{"formula": "2×1 reconstruction of Si(100) with one H at each end of every dimer", "case": "ordered monolayer of the alkene C10H20 (Si-H* + R-CH=CH2 → Si-CH2CH2R*, R = octyl), coverage 3.38 molecules nm⁻², 2 per surface cell", "xc": "BEEF-vdW on rev-vdW-DF2 geometries", "remark": "not checked against measurements", "energy change per molecule on reaction of the gas with the uncoated surface (negative if energy is released) [eV]": -1.58}
{"formula": "zinc blende GaN with Sr on 8.33% of the cation sites and Ti on 8.33% of the cation sites", "case": "stress-free, one quasi-random Ga40Sr4Ti4N48 cell", "xc": "r2SCAN", "remark": "not checked against measurements", "energy referenced to the wurtzite polymorph [meV per formula unit]": 16.8}
{"formula": "orthorhombic Hf0.5Zr0.5O2 between TiN(111) electrodes with 5.6 more O per nm²", "case": "O atom (bonded to 2 Hf at 2.11 to 2.27 Å and 2 Zr at 2.19 to 2.23 Å; 2.6 Å from the defect's centre; 4.1 Å into the orthorhombic Hf0.5Zr0.5O2 from the electrode's outer plane that the polarization points away from) at interstitial H (2.2 Å into the orthorhombic Hf0.5Zr0.5O2 from the electrode's outer plane that the polarization points away from) in a stack", "xc": "LAK ΔSCF on r²SCAN geometries", "remark": "atoms' shifts narrowly missed their lab check; one small model of the interface; the oxide has a head-to-head domain wall; the oxide's binding energies are probably too high", "O 1s BE (vs. EF, calibrated to one measured line) [eV]": 531.51}
{"formula": "amorphous In-Zn-O with In:Zn = 1:3", "case": "O atom (bonded to 1 In and 3 Zn at 1.93 to 2.26 Å), quenched sample no. 3, free of defects", "xc": "r2SCAN", "remark": "such values missed their lab check; a learned potential made the glass", "¹⁷O quadrupolar coupling constant C_Q [MHz]": -2.21, "asymmetry parameter η of the electric field gradient tensor": 0.16}
{"formula": "bare molybdenum(110)", "case": "bis(tert-butylimido)bis(dimethylamido)molybdenum adsorbed on a full inhibitor layer of bis(dimethylamino)dimethylsilane (bound by SiMe2(NMe2)2 → SiC6H17N2* + ½ H2; 2.0 per nm²), less one molecule per cell,, slab cell with a surface area of 1.54 nm²", "xc": "optB88-vdW//r²SCAN+rVV10", "remark": "not checked against measurements; the inhibitors move aside, over an unknown barrier", "E_ads of the molecule (negative = bound) [eV]": -1.49}
{"formula": "bond scission of adsorbed SiHN(CH₃)₂ that gives N(CH₃)₂* and SiH* on Si-terminated WSi₂(112) with the tetragonal crystal structure", "xc": "RPBE//rev-vdW-DF2", "remark": "not checked against measurements; the surface itself rearranges", "surface reaction energy ΔE, each adsorbate in its own cell [eV]": -0.23}
{"formula": "low-density a-InGaZnO₄ (ρ = 4.75 g/cm³)", "case": "O atom (bonded to 1 In and 2 Ga; 2.73 Å from the defect) at an O vacancy (charge +2; the missing O was bonded to 3 In and 1 Ga; nearest metals In at 2.0 Å, Ga at 2.2 Å, In at 2.4 Å, In at 2.8 Å and Zn at 3.5 Å)", "xc": "LAK on r²SCAN geometries", "remark": "such values missed their lab check; a learned potential made the glass", "¹⁷O quadrupolar coupling constant C_Q [MHz]": 3.72}
{"formula": "bare tungsten(110)", "case": "MoCl5 adsorbed on a full inhibitor layer of butanoic acid (bound by nPrCOOH → C4H7O* + O* + ½ H2; 4.0 per nm²), slab cell with a surface area of 1.48 nm²", "xc": "rev-vdW-DF2//r²SCAN+rVV10", "remark": "not checked against measurements", "E_ads of the molecule (negative = bound) [eV]": -1.12}